Simulation summary

rhombohedral Ge1 Si3 [R-3]
functional: DFT-r2SCAN
cell length a: 9.510 Å
cell length c: 5.809 Å
mass density: 3.436 g/cm^3
average nearest-neighbor distance: 2.345 Å
distance from silicon to the closest atom in its first coordination shell: 2.317 Å
maximum first-shell Si–neighbour separation r_max: 2.446 Å

α2-trititanium aluminide
functional: DFT-r2SCAN
cell length a: 5.748 Å
cell length c: 4.630 Å
mass density: 4.276 g/cm^3
average nearest-neighbor distance: 2.817 Å
minimum nearest-neighbour distance for Al: 2.828 Å
experiment: a = 5.77, c = 4.62 Å (DO19), density 4.2 g/cm³